First-principles data

GaNbTi<sub>2</sub>H(112) surface in P4/mmm / PBEsol / E<sub>vac</sub> − E<sub>F</sub>: 4.0 eV
Pd<sub>5</sub>Ba(20-21) surface in P6/mmm / r²SCAN / E<sub>vac</sub> − E<sub>F</sub>: 3.7 eV
AlHf<sub>2</sub>Si<sub>2</sub>(010) surface in Immm / r²SCAN / E<sub>vac</sub> − E<sub>F</sub>: 4.4 eV
Rh<sub>2</sub>CaAs<sub>2</sub>(103) surface in I4/mmm / r²SCAN / E<sub>vac</sub> − E<sub>F</sub>: 4.0 eV